* Ca1 H1 P1 Zn1 in No. 166: r²SCAN volume 17 Å³/atom
* HfTa2N in P4/nmm: HSE12s volume 15 Å³/atom